Calculated properties

At the PBEsol on r²SCAN+rVV10 geometries level, a ferroelectric o-phase (Pca21) Hf$_{0.5}$Zr$_{0.5}$O$_2$ (111) layer between two grounded Ru (0001) contacts (6 cation planes thick, ordered alloy, hcp Ru strained to fit the film, abrupt single-domain model, polarization counted from cubic fluorite, with 1/2 H added for each outermost cation at its top interface) (remark: not checked against measurements; such voltages were far off in lab checks, mostly with the wrong sign) shows a built-in voltage (top electron barrier minus bottom, at zero displacement field) of -0.03 V.
At the LDA on r²SCAN+rVV10 geometries level, a ferroelectric o-phase (Pca21) Hf$_{0.5}$Zr$_{0.5}$O$_2$ (001) layer between two grounded W (110) contacts (8 cation planes thick, ordered alloy, bcc W strained to fit the film, abrupt single-domain model, polarization counted from cubic fluorite, with Nb in place of all the outermost cations and 1/2 O added for each outermost cation at its top interface) (remark: not checked against measurements; such voltages were far off in lab checks, mostly with the wrong sign) shows a built-in voltage (top electron barrier minus bottom, at zero displacement field) of -0.07 V.